{"formula": "ZnAlON (110) surface", "sg": "Pmc2_1, orthorhombic", "xc": "r2SCAN", "E_surf [J/m^2]": 1.80}
{"formula": "AgCd2GaTe2S2", "sg": "Fmm2", "xc": "HSE06", "calculated direct gap Eg^dir [eV]": 1.50, "calculated band gap including spin-orbit coupling [eV]": 1.31}
{"formula": "CeNiAl intermetallic", "sg": "P-62m, hexagonal", "case": "(10-10) facet, no spin", "xc": "r2SCAN", "vacuum work function [eV]": 2.66}
{"formula": "CaPbO3 (calcium metaplumbate)", "sg": "P-1, triclinic", "xc": "r2SCAN", "E_form [eV per atom]": -1.91}
{"formula": "CuAu-ordered In0.5Al0.5As (112) surface", "sg": "P-4m2, tetragonal", "xc": "RPBE", "adsorption energy of atomic nitrogen at the GGA-RPBE level [eV]": 1.50}
{"formula": "scandium molybdenum oxide ScMoO4", "sg": "Pbcn, orthorhombic", "xc": "r2SCAN", "magnetization M [Bohr magnetons per atom]": 0.00}
{"formula": "BaSr3Ti4O12", "sg": "P4/mmm", "xc": "r2SCAN", "V/N [Å³/atom]": 12.1}
{"formula": "zircon (ZrSiO4)", "xc": "evGW0 from r2SCAN", "minimum direct band gap (evGW0) [eV]": 7.95}